Calculated properties

Experiment gives unstrained BaAl2O4 (P63) a band gap of 5.8 eV (approximate). We ran HSE on high-temperature hexagonal barium aluminate (+3.6% [11̄00]/[0001] shear strain) and found that its computed energy gap is 5.68 eV.
When Co₂NiAl₃ (space group C2/m) (biaxially strained by -3% in the (001) plane) is calculated with r²SCAN, the computed energy gap is 0.00 eV.
We ran HSEsol on ScHfTi2N4 (space group P2/m) and found that its computed energy gap is 0.00 eV.
When SnGeSi₄ (space group Cm) is calculated with HISS, the computed energy gap is 1.08 eV.
We ran B3PW91 on bismuth trifluoride (space group Cmcm) and found that its computed energy gap is 6.80 eV.
When B4P3Sb (space group Amm2) (+1.5% uniaxial strain along [001]) is calculated with TASK, the computed energy gap is 0.51 eV.
We ran HISS on SnCSi₆ (space group Cm) and found that its computed energy gap is 0.00 eV.
When Ga₇P₂As₂Sb₃ (space group R3m) is calculated with PBE0, the computed energy gap is 0.76 eV.
We ran r2SCAN+SOC on PdTl₂Br₆ (space group Fm3̄m) and found that its computed energy gap is 0.51 eV.
When Na₂InLaIBr₅ (space group P1) is calculated with HSE, the computed energy gap is 3.99 eV.
When Ag₂CdSiO₄ (space group I4̄2m) (in the Ag₂ZnSiO₄ lattice) is calculated with HSE, the computed energy gap is 1.81 eV.
We ran r2SCAN+rVV10 on CsRbCd₂P₂ (space group P4mm) and found that its computed energy gap is 0.79 eV.